ZnEt2 adsorbed on bare amorphous HfO2, non-dissociative adsorption, θ = 0.84 nm⁻² by ωB97M-V//r2SCAN+rVV10 (remark: not checked against measurements; one small patch, and a learned potential made the glass; at best metastable, as a reacted form is lower in r2SCAN+rVV10) → adsorption energy (negative if bound) -1.86 eV
MgZnO2 (Pmc21) with In on 3.12% of the Mg sites (6.6×10²⁰ cm⁻³), ordered alloy, periodic array of neutral dopants, at the undoped r2SCAN lattice by r²SCAN (remark: not checked against measurements) → mean linear lattice strain if the cell were freed 0.248 %, lattice strain along a if the cell were freed 0.240 %, lattice strain along b if the cell were freed 0.212 %, lattice strain along c if the cell were freed 0.292 %, linear lattice strain per dopant density 3.75 Å³, computed change in the band gap from the dopants' lattice strain alone -0.024 eV
SiHCl3 on fluorinated anatase TiO2(101) (5.2 terminal and 5.2 bridging F per nm²), non-dissociative adsorption, θ = 0.86 nm⁻² by r2SCAN+rVV10 → shortest nonbonded distance from adsorbate Cl to surface Ti 4.16 Å, largest change in Si-Cl bond length on adsorption 0.004 Å, largest change in Si-H bond length on adsorption 0.000 Å
the reaction Ir(MeCp)(chd)* → Ir(cyclo[C(CH2)CHCHCHCH])(chd)* + H* on Ir(211) precovered with 7.7 O per nm², 1.82 nm² cell, chd: 1,3-cyclohexadiene by rev-vdW-DF2 (remark: this method missed its lab check on clean surfaces' barriers; an adsorbate's ring lies on the surface, and has nearly left its metal; an adsorbed state may be short-lived) → activation barrier from the adsorbed reactant 1.18 eV
SiO2(101) (α-cristobalite, 4.9 single silanols/nm²), reaction O-SiH3* + H2Se → O-SiH2(SeH)* + H2 (co-reactant's ligand exchange; following O-H* + SiH3(NiPr2) → O-SiH3* + HNiPr2; the grafted Si is bonded to one O of the surface), in-plane supercell area of 1.63 nm² by transition-state theory on rev-vdW-DF2//r2SCAN+rVV10 (remark: r2SCAN+rVV10 missed its lab check on barriers) → log10 of the rate constant of crossing the barrier in s⁻¹ (from the adsorbed state, 300 °C) -3.3, log10 of the rate constant of crossing the barrier in s⁻¹ (from the adsorbed state, 400 °C) -1.2
monoclinic zirconia, Ca-Nb pair (Ca_{Zr}–Nb_{Zr}), energetically preferred configuration in each charge state by HSE (remark: not checked against measurements) → relaxation volume (charge -2, Fermi level at the valence band top) 5.0 Å³, relaxation volume (charge -2, Fermi level at the conduction band bottom) 6.2 Å³
reaction Ni(EtCp)2* → Ni(cyclo[C(CHCH3)CHCHCHCH])(EtCp)* + H* on Al/Ni-terminated NiAl(110) precovered with 1.8 CH3CH(CH2)CH3 per nm², in-plane cell area 1.64 nm² by rev-vdW-DF2 → C-H distance in the transition state (breaking bond) 1.78 Å, magnitude of the transition state's imaginary frequency (rigid slab) 247 cm-1, net Bader charge on the adsorbate in the transition state -0.25 e, zero-point correction to the forward barrier -0.18 eV
bare θ-TaN(0001), ending in Ta, ordered monolayer of the thiol C4H10S (R-SH → RS* + ½ H2, R = butyl), 5.38 molecules per nm², 2 per cell by r2SCAN+rVV10 on rev-vdW-DF2 geometries (remark: not checked against measurements) → work function of the uncoated surface 5.24 eV